Q: What does r²SCAN+rVV10 give for MgPtSe2 (space group Immm)?
A: The optical absorption per unit volume of a small spherical particle in water between 400 and 700 nm is 6.7 μm²/μm³ and the optical absorption per unit volume of a small spherical particle in water between 700 and 1350 nm is 0.74 μm²/μm³.

Task: estimate the r2SCAN result for ScRhIn (space group Cmcm).
Answer: optical absorption per unit volume of a small spherical particle in water between 400 and 700 nm 16 μm²/μm³ and optical absorption per unit volume of a small spherical particle in water between 700 and 1350 nm 5.5 μm²/μm³

Task: estimate the r2SCAN result for VWCr (space group Cmcm).
Answer: optical absorption per unit volume of a small spherical particle in water between 400 and 700 nm 9.6 μm²/μm³ and optical absorption per unit volume of a small spherical particle in water between 700 and 1350 nm 4.0 μm²/μm³

Q: What does r2SCAN give for MgHf3Ru4 (space group P4/mmm)?
A: The optical absorption per unit volume of a small spherical particle in water between 400 and 700 nm is 11 μm²/μm³ and the optical absorption per unit volume of a small spherical particle in water between 700 and 1350 nm is 7.7 μm²/μm³.